Computed values

optB88-vdW//rev-vdW-DF2 predicts that adsorbed SiH4 on the mixed Ru/Si-terminated (110) surface of CsCl-type RuSi with a precoverage of 14.4 F atoms per nm² (0.97 nm² surface supercell) (remark: the same calculation in rev-vdW-DF2 missed its lab check on clean surfaces; the surface itself rearranges; an adsorbed state may be short-lived; only a state on top of the layer, and a chemisorbed one may have been missed; it may split as it lands; the layer has a lower arrangement that the search missed; may include a further rebuilding of the surface; the layer is metastable) has an adsorption energy E_ads (negative = bound) of -0.24 eV.